formula, space group, method, result
HfTi₃CN₂, No. 44, MACE-MPA-0 (machine-learned potential), lowest q = 0 optical phonon frequency ν_opt (minus sign if imaginary) 181.9 cm^-1
potassium cesium sulfide KCsS, No. 194, DFT-HSE06, calculated minimum direct energy gap 2.681 eV